## Au1 N1 Nb2 (Cmcm, #63)
PBEsol results
bulk modulus: 233 GPa

## Br2 Cl4 Cs1 K1 Pb1 Sn1 (P-1, #2)
r²SCAN+rVV10 results
density: 3.92 g/cm³
cohesive energy: 3.26 eV/atom

## Cs17Pr18CuS36 (P3m1)
HSEsol results
formation energy: -2.00 eV/atom

## Hf1 S3 Sn1 (Pnma, #62), point defect H<sub>i</sub>
the study of a defect (r²SCAN+rVV10, against HSE06's band edges) results
defect's formation energy in mid-gap, under the growth that favours it: 1.21 eV
formation energy of interstitial H⁺ at the valence-band top: 0.37 eV